Calculated properties

[r²SCAN] Pd₆CuAg [P4/mmm]: bulk modulus = 167 GPa